When Se2 Sr1 [No. 15] is calculated with LDA+SOC (remark: doubtful: differences from other cells or methods may come from unequal k-meshes, smearings or other settings), the calculated band gap is 0.20 eV.